crystal; system; method; remark; result
elementary step Ti(CH3)Cl3(ads) + H(ads) → TiCl3(ads) + CH4(ads) on Al-terminated Al3Ti(110) at a precoverage of 17.1 H nm⁻²; lateral cell area: 1.4 nm²; harmonic transition-state theory on optB88-vdW//rev-vdW-DF2; "the same calculation in rev-vdW-DF2 missed its lab check on clean surfaces' barriers; the layer rearranges into a higher form than its reference, and a lower one may exist; the search may have missed a lower arrangement of the layer; may be too fast, as any rise to the separated fragments isn't counted"; "lg(kf/s⁻¹) at 200 °C, site-normalised, unit coverages 3.7; lg(kf/s⁻¹) at 300 °C, site-normalised, unit coverages 5.1; lg(kf/s⁻¹) at 400 °C, site-normalised, unit coverages 6.0"
the reaction Si2H6* → SiH3SiH2* + H* on Si-terminated IrSi(011) (axes b < a < c) precovered with 8.9 Cl per nm²; 1.57 nm² cell; harmonic transition-state theory on rev-vdW-DF2; this method missed its lab check on clean surfaces' barriers; "log10 of the forward rate constant in s⁻¹ at 200 °C 3.2; log10 of the forward rate constant in s⁻¹ at 300 °C 4.3; log10 of the forward rate constant in s⁻¹ at 400 °C 5.1; common logarithm of the rate constant of the back reaction in s⁻¹ per site, at 300 °C and unit coverages -6.8; log10(reaction probability per collision from the gas) at 300 °C, site blocking by the layer ignored -8.1"
the reaction Ni(CH2CHCH2)* → Ni(CH2CCH2)* + H* on Ni-terminated δ-Ni2Si(100) (axes b < a < c) precovered with 8.6 SiCl per nm²; 1.05 nm² cell; harmonic transition-state theory on optB88-vdW//rev-vdW-DF2; "the same calculation in rev-vdW-DF2 missed its lab check on clean surfaces' barriers; the layer rearranges into a lower form than its reference; the layer has a lower arrangement that the search missed; counts from the reactant's rearranged layer; the top may be too high, as its layer is in a higher form than the reactant's; a lower path may have been missed; no saddle, and the path may rise further"; "log10 of the forward rate constant in s⁻¹ at 200 °C -23.0; log10 of the forward rate constant in s⁻¹ at 300 °C -17.0; log10 of the forward rate constant in s⁻¹ at 400 °C -12.7"
cyclo[CH2CH2CH2CH2CH2]* → cyclo[CH2CH2CH2CH2CH]* + H* on Al/Cu-terminated θ-CuAl2(101); -; harmonic transition-state theory on optB88-vdW//rev-vdW-DF2; the same calculation in rev-vdW-DF2 missed its lab check on barriers; "log10 of the forward rate constant in s⁻¹ at 200 °C -3.3; log10 of the forward rate constant in s⁻¹ at 300 °C -0.6; log10 of the forward rate constant in s⁻¹ at 400 °C 1.2; common logarithm of the rate constant of the back reaction in s⁻¹ per site, at 300 °C and unit coverages 1.3; log10 γ at 300 °C, γ = reaction probability per gas-surface collision -12.4"
step NiCl2* + Al* → AlCl* + NiCl* on Ni2Al3(10-11) with Al termination; -; harmonic transition-state theory on rev-vdW-DF2; "this method missed its lab check on barriers; the saddle is only one stage's, and another may be higher; DFT didn't follow the whole path"; "lg(kf/s⁻¹) at 200 °C, site-normalised, unit coverages 4.4; lg(kf/s⁻¹) at 300 °C, site-normalised, unit coverages 5.8; lg(kf/s⁻¹) at 400 °C, site-normalised, unit coverages 6.8; common logarithm of the rate constant of the back reaction in s⁻¹ per site, at 300 °C and unit coverages 6.2"
the reaction Ru(MeCp)2* → Ru(MeCp)* + (MeCp)* on Ru(0001) precovered with 7.5 CO per nm²; 1.59 nm² cell; harmonic transition-state theory on optB88-vdW//rev-vdW-DF2; "the same calculation in rev-vdW-DF2 missed its lab check on clean surfaces' barriers; may be too fast, as any rise to the separated fragments isn't counted"; "log10 of the forward rate constant in s⁻¹ at 200 °C -1.6; log10 of the forward rate constant in s⁻¹ at 300 °C 0.9; log10 of the forward rate constant in s⁻¹ at 400 °C 2.6"
iodine loss from adsorbed SiFI2 (SiFI2* → SiFI* + I*) on the Mo/Si-terminated (110) slab of tetragonal MoSi2; -; harmonic transition-state theory on optB88-vdW//rev-vdW-DF2; the same calculation in rev-vdW-DF2 missed its lab check on barriers; "log10 of the forward rate constant in s⁻¹ at 200 °C 11.1; log10 of the forward rate constant in s⁻¹ at 300 °C 11.4; log10 of the forward rate constant in s⁻¹ at 400 °C 11.5; common logarithm of the rate constant of the back reaction in s⁻¹ per site, at 300 °C and unit coverages 12.8"
reaction Ni(CH2CHCH2)(Cp)* → Ni(CH2CHCH2)* + (Cp)* on Si-terminated NiSi2(111) precovered with 2.6 N(CH3)2 per nm²; lateral cell area: 1.15 nm²; harmonic transition-state theory on RPBE//rev-vdW-DF2; "may be too fast, as any rise to the separated fragments isn't counted; the reactant is unbound in this method, so this means little"; "log10 of the forward rate constant in s⁻¹ at 200 °C 7.9; log10 of the forward rate constant in s⁻¹ at 300 °C 8.9; log10 of the forward rate constant in s⁻¹ at 400 °C 9.5"